Calculated properties

## rhombohedral LaAlO3 (R-3c), Hf on Al's site next to N on O's site, charge 0, atom: Hf with 1 N at 1.98 Å and 5 O at 2.03 to 2.09 Å, part of the defect
PBEsol ΔSCF on r2SCAN geometries results
remark: such values missed their lab check, which had only other elements; the frozen core may make Hf's shifts 10 to 20% too large
Hf 4f core-level binding energy shift relative to substitutional Hf on the Al site in charge state +1: -0.79 eV

## amorphous indium gallium zinc oxide with an atomic ratio of In:Ga:Zn = 3:2:1, O atom (neighbours In at 2.07 Å (which has 5 O), In at 2.16 Å (5 O), In at 2.17 Å (5 O), In at 2.30 Å (5 O)), quenched structure 6, no defects, broadening of 1 eV, energy axis shifted so the ZnO peak matches experiment
LAK with a full core hole on r2SCAN geometries results
remark: not checked against measurements; a learned potential made the glass
peak absorption cross section at the oxygen K edge (1st peak out of 2): 1.11 Mb
O K-edge absorption cross section at the 2nd of 2 peaks: 0.89 Mb

## bare rutile SnO2(110), ordered monolayer of the phosphonic acid C11H26NO3P (R-PO(OH)2 → RPO3H* + H*, R = 11-aminoundecyl, H* on a surface anion)
rev-vdW-DF2 results
remark: not checked against measurements; sensitive to the slab's thickness; a small difference, which magnifies errors; at one density or more, a proton has passed between the heads, so the equation gives their average form; at one density or more, protons moved, so the layer isn't quite the equation's product
incremental reaction energy per added molecule (2.33 → 3.11 nm⁻², negative if exothermic): -3.2 eV

## am-In2O3, O atom (bonded to 3 In; 3.26 Å from the defect) at interstitial H (charge -1; as a hydroxyl; nearest metals In at 2.5 Å, In at 2.6 Å, In at 2.8 Å, In at 2.9 Å and In at 3.3 Å)
r2SCAN meta-GGA results
remark: not checked against measurements; a learned potential made the glass; it may ionize in a larger cell; metals trap two of the electrons, and in HSE06 such forms are almost never as stable as charge +1; without the cell's charged background, about 0.2 eV higher per unit of positive charge; with the core hole its sign may differ
initial-state O 1s core-level binding energy shift relative to the O average in the defect-free film: -0.18 eV
O 1s BE shift (initial state only, same atom, defective minus pristine): -0.17 eV

## the reaction RuCl4* → RuCl3* + Cl* on Ru/Si-terminated CsCl-type RuSi(110) precovered with 16.5 Ru per nm², 0.97 nm² cell
harmonic transition-state theory on r2SCAN+rVV10//rev-vdW-DF2 results
remark: the same calculation in rev-vdW-DF2 missed its lab check on clean surfaces' barriers; the program warned about an electronic state; an adsorbed state may be short-lived; it may split as it lands; may be too fast, as any rise to the separated fragments isn't counted; may be bound too weakly, as this method favours another spin
log10 of the forward rate coefficient in s⁻¹ at 200 °C: 12.0
log10 of the forward rate coefficient in s⁻¹ at 300 °C: 12.2
log10 of the forward rate coefficient in s⁻¹ at 400 °C: 12.3

## gas-phase abstraction by CH3 from V(N(CH3)2)4, giving V(CH3NCH2)(N(CH3)2)3 + CH4
transition-state theory with Eckart tunneling on PW6B95-D3(BJ)//ωB97X-D3(BJ) results
remark: not checked against measurements
log10 k at 100 °C (high-pressure limit, k in cm³ molecule⁻¹ s⁻¹): -15.0
log10 k at 200 °C (high-pressure limit, k in cm³ molecule⁻¹ s⁻¹): -14.5
log10 k at 300 °C (high-pressure limit, k in cm³ molecule⁻¹ s⁻¹): -14.2
log10 k at 400 °C (high-pressure limit, k in cm³ molecule⁻¹ s⁻¹): -13.9

## gas-phase addition pathway from RuOF4 + SiH4 to RuH(SiH3O)F4
ωB97M-V on a saddle from the learned potential OrbMol-v2 results
remark: not checked against measurements; DFT didn't confirm this saddle
electronic energy of the singlet transition state relative to the separated reactants: 110.4 kJ mol⁻¹

## bare silicon (001) surface with a 2×1 reconstruction, band of the twist of BH2 bonded to Si and Sn (mixed with the bend of SiH bonded to B, two Si and Sn; one mode per cell) at the reacting site after the step BH3(g) → BH2* + H* (at the two atoms of one dimer (bare Si and bare Sn)), lateral cell size 2.4 nm²
DFT (PBEsol) results
remark: not checked against measurements; the product may have lower forms
out-of-plane IR intensity per cell: 0.0 km/mol

## amorphous indium gallium zinc oxide with an atomic ratio of In:Ga:Zn = 10:1:1, mean spectrum of 8 random O atoms, quenched structure 5, no defects, broadening of 1 eV, energy axis shifted so the ZnO peak matches experiment
r2SCAN with half a core hole results
remark: not checked against measurements; a learned potential made the glass
peak absorption cross section at the oxygen K edge (1st peak out of 2): 1.13 Mb
O K-edge absorption cross section at the 2nd of 2 peaks: 0.87 Mb

## a 6-atom Mo cluster on bare monoclinic WO3(001), lowest form found, unreacted with the surface
DFT (PBEsol) results
remark: the same calculation in r2SCAN+rVV10 missed its lab check; an atom lies within the surface
formation energy per atom relative to the bulk metal: 1.64 eV
cohesive energy per atom of the adsorbed cluster, including its bonding to the surface, vs. free atoms (positive = bound): 5.48 eV
binding energy relative to separate adsorbed clusters of 4 and 2 atoms (positive if bound): 0.06 eV

## β-Ga2O3 (C2/m), vanadium (V, which isn't a vacancy) on Ga's site, on the Ga site with 6 O neighbours at a mean 2.00 Å, net spin 1 μB at charge +1 and 2 μB at charge 0
HISS results
remark: such values missed their lab check
spectral width of the emission at T = 0 K (e⁻ capture, initial q = +1): 0.64 eV

## clean GaSb(110), neutral Sn atom on Ga's site, 1.58 nm² cell
rev-vdW-DF2//r2SCAN+rVV10 results
remark: r2SCAN+rVV10 missed its lab check
E_seg(6→surface), negative = favourable: -0.65 eV
total-energy difference E_2nd layer − E_6th layer: -0.16 eV
segregation energy, 6th atomic layer → 3rd atomic layer (negative = favourable): -0.08 eV
energy change on moving the atom from the sixth to the fourth layer: 0.03 eV

## amorphous In-Ga oxide (In:Ga = 1:5), O atom (of a hydroxyl; neighbours Ga at 1.84 Å (which has 4 O), Ga at 1.95 Å (4 O); H at 1.002 Å; 1.0 Å from the defect) at an O vacancy holding two H (charge +2; as one H on metal and a hydroxyl; the missing O was bonded to 3 Ga; nearest metals Ga at 1.8 Å, Ga at 2.1 Å, Ga at 2.1 Å, Ga at 3.1 Å and Ga at 3.6 Å)
LAK ΔSCF on r2SCAN geometries results
remark: a learned potential made the glass; without the cell's charged background, about 0.2 eV higher per unit of positive charge
ΔBE(O 1s) relative to the O mean in the defect-free film: 1.60 eV

## clean Ge(100)-p(2×2) with buckled dimers, band of the Ge-N stretch of N bonded to two C and Ge (the higher in wavenumber of 2 such; one mode per cell) at the reacting site after the step Hf(NEtMe)4 → Hf(NEtMe)3* + NEtMe*, lateral cell size 1.3 nm²
r2SCAN+rVV10 results
remark: not checked against measurements; the product may have lower forms
out-of-plane IR intensity per cell: 2.3 km/mol

## reaction of adsorbed MoBr4 with adsorbed H to give adsorbed MoBr3 and HBr on the Si-terminated hexagonal MoSi2(10-11) surface
harmonic transition-state theory on rev-vdW-DF2 results
remark: this method missed its lab check on barriers; the surface itself rearranges; only an estimate, as no saddle converged; further bonds break past the saddle
log10(k_f/s⁻¹) at 200 °C, per site at unit coverages: -2.6
log10(k_f/s⁻¹) at 300 °C, per site at unit coverages: 0.4
log10(k_f/s⁻¹) at 400 °C, per site at unit coverages: 2.5
log10 k_b (s⁻¹ per site, unit coverages) at 300 °C: 8.2

## gaseous Fe(CO)2(NCMe), name: (acetonitrile)dicarbonyliron
ωB97M-V//ωB97X-D3(BJ) results
remark: not checked against measurements
first adiabatic ionization energy (cation relaxes to a rearranged structure): 5.53 eV

## zinc-blende boron phosphide (F-43m), As_i, q = -1
r2SCAN + T-matrix results
remark: not checked against measurements
minimum resonant phonon-scattering frequency, sharp or broad, from the phase shifts δ(ω): 4.1 THz

## substitutional Ti–V_Al pair diffusion along the Σ3 (112)[1-10] symmetric tilt grain boundary in CsCl-type RhAl
r2SCAN meta-GGA results
remark: not checked against measurements
defect segregation energy with respect to bulk RhAl (negative = bound): -0.04 eV

## amorphous In3GaZn2O8 capped with amorphous Al2O3, O atom (bonded to 1 H at 0.99 Å, 1 Zn at 2.00 Å and 2 In at 2.17 to 2.18 Å; bonded to the added H; 7.3 Å into the amorphous In3GaZn2O8 from the interface) at interstitial H (charge +1; 6.8 Å into the amorphous In3GaZn2O8 from the interface) in a stack
PBEsol ΔSCF on HSE06 geometries results
remark: atoms' shifts narrowly missed their lab check; one small model of the interface
O 1s core-level shift (CLS) referenced to the same atom in the defect-free cell: 2.30 eV
ΔE_B^initial(O 1s) vs. the same atom without the defect: 1.74 eV
final-state (screening) contribution to the O 1s binding energy shift relative to the same atom in the defect-free structure: 0.56 eV

## unpassivated In0.5Ga0.5As(110) surface, etch step COF2(g) → COF (on 1 As) + F (on 1 In) (COF2 breaking its C-F bond), periodic slab with a lateral area of 1.46 nm²
r2SCAN+rVV10 results
remark: the adsorbed state is a chemically bound adduct; the alloy is an ordered stand-in; the path starts from an adduct
vibrational zero-point correction to ΔE_ads of the unreacted molecule: -0.01 eV

## cubic yttrium oxide, (Al_Y + Al_Y) complex, 0 charge state, on two yttrium sites, one coordinated by 6 O at 2.25 to 2.33 Å and the other by 6 O at 2.28 Å
r2SCAN meta-GGA results
net Bader charge of one oxygen atom located 1.5 Å from the centre of the defect: -1.52 e
net Bader charge of one oxygen atom located 1.7 Å from the centre of the defect: -1.55 e
net Bader charge of one oxygen atom located 2.5 Å from the centre of the defect: -1.54 e
net Bader charge of one oxygen atom located 2.7 Å from the centre of the defect: -1.56 e
net Bader charge of one yttrium atom located 2.7 Å from the centre of the defect: 2.21 e
Bader charge of one O atom 2.8 Å from the defect center (lower value of the 2 types at that distance): -1.58 e

## monoclinic hafnium oxide (P21/c), (Ca_Hf + Cu_i) complex, charge 0, spin 1/2, about C1 symmetry, nucleus: O with 1 Cu at 1.90 Å, 2 Hf at 2.05 to 2.13 Å and 1 Ca at 2.32 Å, 1.9 Å from the atom with the most spin
DD-PBE0 on HSE06 geometries results
Fermi contact hyperfine coupling a_iso of ¹⁷O: -33.9 MHz
uniaxial hyperfine constant b of the oxygen-17 nucleus (A∥ = a + 2b): -16.3 MHz
¹⁷O quadrupole coupling constant: -3.64 MHz
net unpaired spin inside the atomic Voronoi polyhedron: 0.091 electrons

## hafnium silicate (I41/amd), Sc_Hf
r2SCAN meta-GGA results
Q_Bader(Sc), q = -1: 2.19 e

## short-circuited Ni(111)/Hf0.5Zr0.5O2(001)/Ni(111) capacitor with a polar Pca2_1 film, d = 8 cation planes, ordered cation sublattice, fcc Ni strained to be commensurate with the film, one domain, abrupt junctions, P referred to cubic fluorite and pointing toward higher plane numbers
r2SCAN+rVV10 results
remark: not checked against measurements
average cation Bader charge in cation layer 7: 2.67 e
average cation Bader charge in cation layer 8: 2.42 e